Calculated properties

When the KHBr2 (100) surface (I4/mcm) (t_film = 7.3 Å) is calculated with HISS+SOC, the VBM depth below vacuum is 7.9 eV. When a 2D sheet of LaOAt is calculated with DFT-PBEsol, the VBM depth below vacuum is 6.0 eV. When the ordered Cs0.4Li0.6I (010) surface (C2/m) (t_film = 7.0 Å) is calculated with hybrid DFT (HSE06), the VBM depth below vacuum is 6.0 eV. When the (010) surface of MgHgS2 (Cm) (6.2 Å film) is calculated with DFT-PBEsol, the VBM depth below vacuum is 5.9 eV. We ran EV93 on a slab cut parallel to the (100) plane of Sr2ZnPAs (with a thickness of about 14 Å, orientation given in the ordered crystal's own axes) and found that its VBM depth below vacuum is 2.8 eV. When the CdF2 (110) surface (P4_2/mnm) (t_film = 7.2 Å) is calculated with BEEF-vdW, the VBM depth below vacuum is 8.6 eV. In the lab, CdF2 (Fm-3m) shows an ionisation energy of 11.7 eV (photoemission threshold, Ar-sputtered and annealed surface, UPS). When the CaTiN2 (100) surface (Pmmn) (t_film = 5.4 Å) is calculated with DFT-PBEsol, the VBM depth below vacuum is 3.6 eV. When a 2D sheet of SnO2 is calculated with DFT-PBEsol, the VBM depth below vacuum is 8.4 eV. We ran DFT-PBEsol on the Mg3MoN4 (100) surface (C2/m) (t_film = 9.0 Å) and found that its VBM depth below vacuum is 4.9 eV. We ran HSE03 on the Cd2ZnS3 (100) surface (Pmn2_1) (t_film = 8.0 Å) and found that its VBM depth below vacuum is 6.5 eV. When the BeZnS2 (11-20) surface (Cm) (t_film = 7.2 Å) is calculated with WC, the VBM depth below vacuum is 6.3 eV. When a 2D sheet of CoC4N2H4Cl2 is calculated with r2SCAN+rVV10 (remark: doubtful: the run may have ended in a false, metastable or unconverged electronic or spin state), the VBM depth below vacuum is 4.9 eV. When the Cs2Se (010) surface (Fdd2) (t_film = 4.8 Å) is calculated with PBEsol+D3(BJ), the VBM depth below vacuum is 2.6 eV. When the (100) surface of Mg2ZnO3 (P4/nmm) (9.0 Å film) is calculated with hybrid DFT (HSE06), the VBM depth below vacuum is 5.4 eV. We ran DFT (r2SCAN) on the Ba2ZnSn (010) surface (P2_1/m) (t_film = 7.2 Å) and found that its VBM depth below vacuum is 2.7 eV. When the Cd5S3SeTe (010) surface (Imm2) (t_film = 6.4 Å) is calculated with r2SCAN+D3(BJ)-ATM, the VBM depth below vacuum is 5.4 eV. We ran hybrid DFT (HSE06) on the Sc3GaAlN5 (010) surface (Imm2) (t_film = 6.6 Å) and found that its VBM depth below vacuum is 4.6 eV. When the (110) surface of Mg2V2O7 (C2/m) (15.1 Å film) is calculated with r2SCAN+D3(BJ), the VBM depth below vacuum is 7.8 eV. When the ordered In0.4Al0.6N (100) surface (C2) (t_film = 14.6 Å) is calculated with N12, the VBM depth below vacuum is 3.8 eV. We ran hybrid DFT (HSE06) on the Ba3In2Ge4 (110) surface (C2/m) (t_film = 8.4 Å) and found that its VBM depth below vacuum is 2.8 eV. When sulfur at the bromine position (site 2 of 3) in a sheet of AuAlClBr3 (1 of 18 replaced) is calculated with HSEsol (remark: doubtful), the VBM depth below vacuum is 7.5 eV. We ran optB86b-vdW on the GaAl2As3 (100) surface (Pmn2_1) (t_film = 4.0 Å) and found that its VBM depth below vacuum is 5.6 eV. We ran DFT (r2SCAN) on a slab cut parallel to the (100) plane of Rb2NiH4 (with a thickness of about 9 Å, orientation given in the ordered crystal's own axes) and found that its VBM depth below vacuum is 3.3 eV. When a 2D sheet of PbAt2 (R-3m) (N = 2 layers) is calculated with HISS+SOC, the VBM depth below vacuum is 5.6 eV. When the Cu2ZnCl4 (101) surface (I-42m) (t_film = 9.5 Å) is calculated with hybrid DFT (HSE06), the VBM depth below vacuum is 6.8 eV. When the Si3Ge2Sn (100) surface (I-4m2) (8.0 Å thick hydrogen-passivated film) is calculated with MS-B86bl, the VBM depth below vacuum is 4.4 eV. When the pyrite-type PtN2 (001) surface (t_film = 4.8 Å) is calculated with HLE17 (remark: doubtful: the cell's symmetry or starting geometry may have kept it from a lower structure), the VBM depth below vacuum is 6.3 eV. We ran HSE12s on the Sc2Te3 (010) surface (P2_1/m) (t_film = 6.1 Å) and found that its VBM depth below vacuum is 5.5 eV. When a 2D sheet of SnSSe (C2/m) (1 monolayer) is calculated with HSEsol, the VBM depth below vacuum is 6.7 eV. When a slab cut parallel to the (110) plane of RaTe (around 13 angstroms thick, outermost radium swapped out for strontium) is calculated with hybrid DFT (HSE06), the VBM depth below vacuum is 4.7 eV. When the Zr2N2O (010) surface (C2/m) (t_film = 6.4 Å) is calculated with r2SCAN+D3(BJ)-ATM, the VBM depth below vacuum is 4.5 eV. We ran DFT-PBEsol on the BaHfAs2 (11-20) surface (R-3m) (t_film = 8.0 Å) and found that its VBM depth below vacuum is 3.4 eV.